DFT results

When MoFe4Au (F-43m) (-1% biaxial strain in the (001) plane) is calculated with PBEsol+DMFT, the long-time d-shell moment in the paramagnet (maximum over sites) is 1.118 μB, the largest instantaneous d-electron local moment is 2.053 μB and the quasiparticle mass enhancement 1/Z is 2.639.
We ran PBEsol+DMFT on the barium vanadium manganese phosphide BaVMnP$_2$ (C2) and found that its long-time d-shell moment in the paramagnet (maximum over sites) is 2.147 μB and its largest instantaneous d-electron local moment is 2.718 μB.
We ran PBEsol+DMFT on Y$_2$TiLi$_6$ intermetallic (P6/mmm) and found that its long-time d-shell moment in the paramagnet (maximum over sites) is 1.660 μB, its largest instantaneous d-electron local moment is 2.276 μB and its quasiparticle mass enhancement 1/Z is 1.684.
When Mn2FeIn3 (P4/mmm) is calculated with PBEsol+DMFT, the long-time d-shell moment in the paramagnet (maximum over sites) is 3.158 μB and the largest instantaneous d-electron local moment is 3.380 μB.
We ran PBEsol+DMFT on MnAuLi intermetallic (I4mm) and found that its long-time d-shell moment in the paramagnet (maximum over sites) is 3.791 μB and its largest instantaneous d-electron local moment is 3.868 μB.
When MnCo$_4$Ni intermetallic (P2/m) is calculated with PBEsol+DMFT, the long-time d-shell moment in the paramagnet (maximum over sites) is 3.296 μB and the largest instantaneous d-electron local moment is 3.515 μB.
We ran PBEsol+DMFT on Zr4HfCrN6 (C2/m) and found that its long-time d-shell moment in the paramagnet (maximum over sites) is 1.473 μB, its largest instantaneous d-electron local moment is 2.306 μB and its quasiparticle mass enhancement 1/Z is 2.470.
When the lanthanum iron oxide LaFeO$_3$ (Imma) is calculated with PBEsol+DMFT, the long-time d-shell moment in the paramagnet (maximum over sites) is 4.640 μB and the largest instantaneous d-electron local moment is 4.672 μB.
When Ta$_5$Mn intermetallic (Cmmm) is calculated with PBEsol+DMFT, the long-time d-shell moment in the paramagnet (maximum over sites) is 0.229 μB, the largest instantaneous d-electron local moment is 1.919 μB and the quasiparticle mass enhancement 1/Z is 1.068.
When Heusler NbCo$_2$Al (Fm$\bar{3}$m) (-1% [001] uniaxial strain) is calculated with PBEsol+DMFT, the long-time d-shell moment in the paramagnet (maximum over sites) is 0.538 μB, the largest instantaneous d-electron local moment is 1.706 μB and the quasiparticle mass enhancement 1/Z is 1.975.
We ran PBEsol+DMFT on the vanadium cobalt nitride V$_3$CoN$_2$ (P6$_3$/mmc) and found that its long-time d-shell moment in the paramagnet (maximum over sites) is 0.450 μB, its largest instantaneous d-electron local moment is 1.825 μB and its quasiparticle mass enhancement 1/Z is 1.589.
We ran PBEsol+DMFT on VNbCN (C2/m) (P = 3 GPa) and found that its long-time d-shell moment in the paramagnet (maximum over sites) is 0.183 μB, its largest instantaneous d-electron local moment is 1.772 μB and its quasiparticle mass enhancement 1/Z is 1.245.
We ran PBEsol+DMFT on the ruthenium copper oxide RuCu$_2$O$_5$ (I4mm) (under biaxial strain of -0.8% in the (001) plane) and found that its long-time d-shell moment in the paramagnet (maximum over sites) is 0.831 μB and its largest instantaneous d-electron local moment is 1.507 μB.
When NbMnIn (P63/mmc) is calculated with PBEsol+DMFT, the long-time d-shell moment in the paramagnet (maximum over sites) is 2.621 μB and the largest instantaneous d-electron local moment is 3.058 μB.
We ran PBEsol+DMFT on Ni (R$\bar{3}$m) and found that its long-time d-shell moment in the paramagnet (maximum over sites) is 0.320 μB, its largest instantaneous d-electron local moment is 1.041 μB and its quasiparticle mass enhancement 1/Z is 2.234.
When NiSbSe$_4$ (C2/m) (P = 0.5 GPa) is calculated with PBEsol+DMFT, the long-time d-shell moment in the paramagnet (maximum over sites) is 0.205 μB, the largest instantaneous d-electron local moment is 1.105 μB and the quasiparticle mass enhancement 1/Z is 1.178.
We ran PBEsol+DMFT on IrCo3 (Imm2) (+1.6% biaxial strain in the (001) plane) and found that its long-time d-shell moment in the paramagnet (maximum over sites) is 0.694 μB, its largest instantaneous d-electron local moment is 1.619 μB and its quasiparticle mass enhancement 1/Z is 2.024.
We ran PBEsol+DMFT on the silver manganese sulfide AgMnS$_2$ (P6$_3$/mmc) and found that its long-time d-shell moment in the paramagnet (maximum over sites) is 2.099 μB and its largest instantaneous d-electron local moment is 2.552 μB.
When Fe$_3$Pt intermetallic (Cmmm) (with the lattice vectors of Fe$_3$Ni) is calculated with PBEsol+DMFT, the long-time d-shell moment in the paramagnet (maximum over sites) is 1.748 μB and the largest instantaneous d-electron local moment is 2.315 μB.
When the iron silicide Fe$_{11}$Si (Cmmm) is calculated with PBEsol+DMFT, the long-time d-shell moment in the paramagnet (maximum over sites) is 2.178 μB and the largest instantaneous d-electron local moment is 2.529 μB.
When Fe$_4$NiGa$_2$ intermetallic (R$\bar{3}$m) (under biaxial strain of -1.5% in the (0001) plane) is calculated with PBEsol+DMFT, the long-time d-shell moment in the paramagnet (maximum over sites) is 1.947 μB and the largest instantaneous d-electron local moment is 2.403 μB.
We ran PBEsol+DMFT on Ti$_2$Ag$_3$ intermetallic (Cmcm) and found that its long-time d-shell moment in the paramagnet (maximum over sites) is 0.735 μB, its largest instantaneous d-electron local moment is 1.811 μB and its quasiparticle mass enhancement 1/Z is 1.756.
When the vanadium manganese silicide VMn$_2$Si (P4/mmm) (under biaxial strain of +3% in the (001) plane) is calculated with PBEsol+DMFT, the long-time d-shell moment in the paramagnet (maximum over sites) is 0.445 μB, the largest instantaneous d-electron local moment is 1.924 μB and the quasiparticle mass enhancement 1/Z is 1.547.
We ran PBEsol+DMFT on Ni$_3$Pd$_3$InSn intermetallic (Pm) (under biaxial strain of +1% in the (010) plane) and found that its long-time d-shell moment in the paramagnet (maximum over sites) is 0.262 μB, its largest instantaneous d-electron local moment is 1.007 μB and its quasiparticle mass enhancement 1/Z is 1.813.
When TiVSn2S8 (P-3m1) (-2.4% biaxial strain in the (0001) plane) is calculated with PBEsol+DMFT, the long-time d-shell moment in the paramagnet (maximum over sites) is 0.853 μB, the largest instantaneous d-electron local moment is 1.906 μB and the quasiparticle mass enhancement 1/Z is 1.759.
We ran PBEsol+DMFT on WRhNiAg intermetallic (P4mm) and found that its long-time d-shell moment in the paramagnet (maximum over sites) is 0.223 μB, its largest instantaneous d-electron local moment is 1.224 μB and its quasiparticle mass enhancement 1/Z is 1.314.
We ran PBEsol+DMFT on CuMn$_3$Ag$_2$ intermetallic (Pm) and found that its long-time d-shell moment in the paramagnet (maximum over sites) is 3.624 μB and its largest instantaneous d-electron local moment is 3.745 μB.
When fcc Fe is calculated with PBEsol+DMFT, the long-time d-shell moment in the paramagnet (maximum over sites) is 1.604 μB, the largest instantaneous d-electron local moment is 2.338 μB and the quasiparticle mass enhancement 1/Z is 3.918.
When PtCo$_3$Al intermetallic (Imm2) (with the lattice vectors of PtCu$_3$Al) is calculated with PBEsol+DMFT, the long-time d-shell moment in the paramagnet (maximum over sites) is 1.117 μB, the largest instantaneous d-electron local moment is 1.728 μB and the quasiparticle mass enhancement 1/Z is 2.735.
When the strontium manganese bismuth oxide Sr$_3$MnBi$_2$O$_9$ (P$\bar{3}$m1) is calculated with PBEsol+DMFT, the long-time d-shell moment in the paramagnet (maximum over sites) is 3.247 μB and the largest instantaneous d-electron local moment is 3.437 μB.
We ran PBEsol+DMFT on SnNb3Se6Te2 (P3m1) (at 4.5 GPa) and found that its long-time d-shell moment in the paramagnet (maximum over sites) is 0.212 μB, its largest instantaneous d-electron local moment is 1.744 μB and its quasiparticle mass enhancement 1/Z is 1.107.
When the zinc copper sulfide Zn$_3$CuS$_4$ (P$\bar{4}$3m) (+1% [111] uniaxial strain) is calculated with PBEsol+DMFT, the long-time d-shell moment in the paramagnet (maximum over sites) is 0.055 μB, the largest instantaneous d-electron local moment is 0.462 μB and the quasiparticle mass enhancement 1/Z is 1.028.